DFT results

[RPBE ΔSCF on r2SCAN+rVV10 geometries] pristine Al(111), Cl atom (in Cl3W; bonded to W, and to Al of the surface; one of 3 alike) of the adsorbed product of the step WCl4* → WCl3* + Cl* (earlier: WCl5 dissociates at its bond to Cl), surface coverage 0.91 nm⁻² (remark: not checked against measurements; the product may have lower forms): Cl 2p3/2 BE shift (after adding the work function of the surface without adsorbates, reference: Cl attached to H in HCl vapor) = -4.43 eV
[ωB97M-V//ωB97X-D3(BJ)] gas-phase ligand exchange WO2Cl2 + CH3CH(CH3)OH → WO2(CH3CH(CH3)O)Cl + HCl (remark: this method missed its lab check on activation energies): activation enthalpy ΔH‡ at 298 K for the singlet pathway from isolated reactants = 9.1 kJ mol⁻¹
[r2SCAN meta-GGA] rutile (TiO2), Mo_Ti defect, M_tot = 0 μ_B at q = +2, M_tot = 1 μ_B at q = +1 (remark: depends on the cell's size; the host also self-traps holes; such energies were too low in their lab check): photon energy of vertical emission on hole capture at charge +1, if radiative = 0.78 eV
[harmonic transition-state theory on r2SCAN+rVV10//rev-vdW-DF2] reaction CoCp(CO)2* → Co(CO)2* + (Cp)* on Co/Si-terminated CoSi(100) precovered with 14.1 Si per nm², simulation cell of 1.56 nm² in the surface plane (remark: the same calculation in rev-vdW-DF2 missed its lab check on clean surfaces' barriers; the barrier may be too high, as the path starts above the reactants' lowest state; the surface itself rearranges; DFT didn't follow the whole path; the slab's lower magnetic state isn't used; may be too fast, as any rise to the separated fragments isn't counted): log10 of the reaction probability per gas-surface collision at 300 °C = 0.0
[RPBE on rescaled r2SCAN geometries] TiC [Fm-3m], O trapped at a vacancy of Ti, O next to 5 Ti and 2 C, host C displaced off the lattice sites, including the vacancy's formation, O taken from H2O with release of H2, removed Ti referred to the pure element (remark: not checked against measurements): E_sol (no ZPE) = 3.56 eV, solution energy including r2SCAN zero-point energy = 3.35 eV
[HISS + transition-state theory with a kT/h prefactor] regular Ge–O bond in the interfacial region of Al2O3 on Ge(001), 0.1 Å into the amorphous Al2O3 from interface 1, the upper (001) face of Ge against Al2O3, total charge 0, reaction: Ge-O + H2 → Ge-H + H-O (remark: one path at one site in one model; not checked against measurements): log₁₀ of the forward reaction rate (s⁻¹) including zero-point energy at 125 °C = 5.8, log₁₀ of the forward reaction rate (s⁻¹) including zero-point energy at 400 °C = 8.9, base-10 logarithm of the reverse rate constant (s⁻¹) including zero-point energy at 125 °C = 5.1, base-10 logarithm of the reverse rate constant (s⁻¹) including zero-point energy at 400 °C = 8.5
[RPBE + transition-state theory with a kT/h prefactor] a Ga dangling bond (backed by two As and one O) near the interface of Al2O3 on cation-terminated In0.5Ga0.5As(001), 0.5 Å into the In0.5Ga0.5As from interface 2, the lower cation-terminated (001) face of In0.5Ga0.5As against Al2O3, total charge 0, reaction: among the atoms of Ga-H + H′2, a step that breaks In-H and H-H and forms Ga-H, In-O and H-H (remark: one path at one site in one model; a more direct path may be much lower; the reactants have a lower arrangement; not checked against measurements): log₁₀ of the forward reaction rate (s⁻¹) including zero-point energy at 125 °C = 8.2, log₁₀ of the forward reaction rate (s⁻¹) including zero-point energy at 400 °C = 10.4
[rev-vdW-DF2] GaAs(100)-(2×2), ending in As dimers with one H each, band of the bend of AsH bonded to As and two Ga (the higher in wavenumber of 2 such; 4 modes per cell), lateral cell size 1.3 nm² (remark: not checked against measurements): per-cell infrared absorption intensity for light polarized normal to the surface = 0.2 km/mol
[harmonic transition-state theory on rev-vdW-DF2] the reaction Pt(Cp)* → Pt(cyclo[CCHCHCHCH])* + H* on Pt(111) (remark: this method missed its lab check on barriers; the barrier may be too low, as DFT didn't follow the whole path): log10(k_1/s⁻¹), forward step, T = 200 °C = 6.8, log10(k_1/s⁻¹), forward step, T = 300 °C = 7.6, log10(k_1/s⁻¹), forward step, T = 400 °C = 8.2
[ωB97M-V//ωB97X-D3(BJ)] gas-phase dissociation Pt(OH)(hfac)⁺ → Pt(OH)⁺ + hfac, hfac: hexafluoroacetylacetonato (remark: not checked against measurements): energy of dissociation at 0 K = 3.78 eV
[DD-PBE0 on HSE06 geometries] ferroelectric orthorhombic HfO2, (C_O–F_O) defect complex, charge +2, spin 1/2, on the O site with 3 Hf at a mean 2.10 Å and the O site with 3 Hf at a mean 2.10 Å, about C1 symmetry, nucleus: Hf with 6 O at 2.04 to 2.26 Å and 1 C at 2.47 Å, 2.47 Å from the atom with the most spin (remark: the electron may be partly the host's own): Voronoi atomic spin population ρ = 0.068 electrons
[optB86b-vdW on r2SCAN geometries] cubic NbC [Fm-3m], Li_Nb defect, chemical potentials bounded by the elemental phases or spontaneous vacancy formation, competing compounds not considered (remark: not checked against measurements; may not be converged with the cell's size): solution energy of Li under Nb-rich conditions, relative to bulk Li = 0.97 eV, solution energy of Li under C-rich conditions, relative to bulk Li = 0.84 eV